First-principles data

Calculations on the aqueous half-reaction [Fe(OH)4]⁻ + e⁻ ⇌ [Fe(OH)4]²⁻ with ωB97M-V/C-PCM//B3LYP-D4 with no outer waters and a literature proton hydration energy (remark: the same calculation in ωB97M-V/SMD missed its lab check) yield a standard electrode potential vs SHE of -1.23 V.